Within RPBE, the (211) surface of Co2B (I4/mcm) (remark: on (211), nearest to B and Co) is found to have a barrier to splitting gaseous H2O in RPBE of 0.65 eV, a barrier to splitting adsorbed H2O in RPBE of 0.94 eV, a transition-state energy for splitting H2O in RPBE of 0.65 eV and an energy of H2O's fragments side by side in RPBE of -0.07 eV. Within RPBE, the (110) surface of CsCl-type RuGa (remark: on (110), next to Ru) is found to have a barrier to splitting gaseous H2O in RPBE of 0.73 eV, a barrier to splitting adsorbed H2O in RPBE of 0.87 eV, a transition-state energy for splitting H2O in RPBE of 0.73 eV and an energy of H2O's fragments side by side in RPBE of 0.13 eV. Within RPBE, the (10-10) surface of GaTi3N2 (P63/mmc) (remark: on (10−10), with the saddle 0.09 eV below the gas) is found to have a barrier to splitting gaseous H2O in RPBE of 0.00 eV. The (102) surface of Co<sub>2</sub>ZnSi (P4/mmm, #123) was studied in RPBE (remark: on (102), next to Co), where its barrier to splitting gaseous H2O in RPBE equals 0.69 eV, its barrier to splitting adsorbed H2O in RPBE equals 0.76 eV and its transition-state energy for splitting H2O in RPBE equals 0.687 eV. The (101) surface of ZrCoGe (Pnma, #62) was studied in RPBE (remark: on (101), with the saddle 0.55 eV below the gas), where its barrier to splitting gaseous H2O in RPBE equals 0.00 eV. The (110) surface of Cu<sub>3</sub>BeS<sub>4</sub> (I-42m, #121) was studied in RPBE (remark: on the CuBeS2 side of (110), O next to Be, H to S), where its barrier to splitting gaseous H2O in RPBE equals 0.04 eV, its barrier to splitting adsorbed H2O in RPBE equals 0.74 eV, its transition-state energy for splitting H2O in RPBE equals 0.039 eV and its energy of H2O's fragments side by side in RPBE equals -0.15 eV. The (112) surface of BaAu<sub>3</sub>Si (I4mm, #107) was studied in RPBE (remark: on the Si side of (112), O next to Ba, H to Ba and Si), where its barrier to splitting gaseous H2O in RPBE equals 0.19 eV, its barrier to splitting adsorbed H2O in RPBE equals 0.70 eV and its transition-state energy for splitting H2O in RPBE equals 0.193 eV. Within RPBE, the (201) surface of ScTi<sub>3</sub>N<sub>4</sub> (Cmmm, #65) (remark: on (201), with the saddle 0.12 eV below the gas) is found to have a barrier to splitting gaseous H2O in RPBE of 0.00 eV.